Calculated properties

According to r²SCAN, Co2PdSi2 [P4/mbm] has a D(E) averaged from about 0.4 eV below to about 0.4 eV above E_F of 0.512 states/eV per atom.
At the GGA-PBEsol level, a Mo dopant on a Nb site (Mo_Nb) (7-fold site) in tetragonal niobium selenide (Nb5Se4) [I4/m] (1 in 15) shows a D(E) averaged from about 0.4 eV below to about 0.4 eV above E_F of 0.570 states/eV per atom.
At the r²SCAN level, orthorhombic Ti-V-Cr-Cu compound Ti6V6CrCu2 [Fmmm] shows a D(E) averaged from about 0.4 eV below to about 0.4 eV above E_F of 1.262 states/eV per atom and an excess enthalpy over a mechanical mixture of I4/mmm Ti2V2Cu and I4/mmm Ti2V2Cr of 1.950 meV atom⁻¹.
According to r²SCAN, a Zn dopant on a Ni site (Zn_Ni) (site 2 of 3) in orthorhombic Sr-Ni-Ga-Sn compound Sr2Ni4Ga3Sn [C222] (1 in 12) has a D(E) averaged from about 0.4 eV below to about 0.4 eV above E_F of 0.570 states/eV per atom.